First-principles data

Nb6Co5Rh in C2/m, no. 12 by DFT (PBEsol) (remark: doubtful: the cell and its end members may not have kept one structure) => NbRh–NbCo mixing energy (P2/m endmembers as reference) 10.75 meV per atom